Calculated properties

Within r2SCAN+rVV10, thallium indium hafnium bromide (TlInHfBr$_6$) (P$\bar{3}$1c) is found to have a mean Bader charge on thallium atoms of 0.73 e, a mean Bader charge on indium atoms of 0.78 e, a mean Bader charge on hafnium atoms of 2.31 e and a mean Bader charge on bromine atoms of -0.64 e.
Within r²SCAN, manganese vanadium selenide (MnV$_4$Se$_8$) (F$\bar{4}$3m) is found to have an energy separation between the spin-up and spin-down valence band maxima of 0.59 eV and an energy of the other spin channel's band edge above the conduction band minimum of 0.30 eV.
Within r²SCAN, the 99Ru Mössbauer resonance in Ta-Ru-Al compound Ta$_4$Ru$_5$Al (P4/mmm) is found to have a ⟨δ⟩ relative to Ru metal of -0.09 mm/s.
Within r²SCAN, Ag3AuIn (Pnma) is found to have an average atomic basin volume of silver from Bader analysis of 17.4 Å^3, an average atomic basin volume of gold from Bader analysis of 20.8 Å^3 and an average atomic basin volume of indium from Bader analysis of 18.4 Å^3.
C$_{10}$H$_{13}$NO$_4$ (P$\bar{1}$) was studied in r2SCAN+rVV10, where its V/N equals 8.6 Å3/atom.
La(SH)$_2$Br (P2$_1$/m) was studied in r²SCAN, where its hole effective mass along the b axis equals 0.60 mₑ, its hole effective mass at 3° from [10$\bar{1}$] equals 1.2 mₑ and its hole effective mass at 4° from [101] equals 1.6 mₑ.
Within r²SCAN, strontium zinc germanide (SrZn$_3$Ge$_2$) (C2/m) is found to have an ε$_1$ at 633 nm of 11 and a dielectric loss factor ε″ at 633 nm wavelength of 26.
Within r²SCAN, the Mg-Hf-Pd compound MgHf$_2$Pd$_2$ (P4/mbm) is found to have an unsigned quadrupole coupling constant (QCC) of Hf of 1199 MHz, a highest pure quadrupole resonance frequency of hafnium of 241 MHz, a main component V$_{zz}$ of the EFG tensor at Pd of 9.63 ×10²¹ V/m², a η$_Q$(Pd) of 0.38, an unsigned quadrupole coupling constant (QCC) of Pd of 154 MHz and a highest pure quadrupole resonance frequency of palladium of 44.9 MHz.
Within r²SCAN, the Sr-Au-Zn compound SrAu$_2$Zn$_2$ (I4/mmm) is found to have an interband part of Im ε(ω) at a photon energy of 3 eV of 4.3 and an interband part of Im ε(ω) at a photon energy of 5 eV of 4.3.
the Li-Y-Zn-Al compound LiY$_4$ZnAl$_2$ (R$\bar{3}$m) was studied in r²SCAN, where its product of resistivity and electron mean free path along the least favourable axis equals 24.1 ×10⁻¹⁶ Ω m².
Within r²SCAN, tetragonal Sc2RuPdC (P4/mmm) is found to have a ΔH$_f$ of -0.61 eV per atom.
Ca3Cu3(AsO4)4 (P21/c) was studied in r2SCAN+U, where its number of electrons in occupied 3d states per Cu atom equals 9.2, its Cu 3d-band center vs. VBM (occupied states) equals -3.14 eV, its number of electrons in occupied 4s states per As atom equals 0.5, its As 4s-band center vs. VBM (occupied states) equals -8.38 eV, its number of electrons in occupied 4p states per As atom equals 1.2 and its As 4p-band center vs. VBM (occupied states) equals -4.60 eV.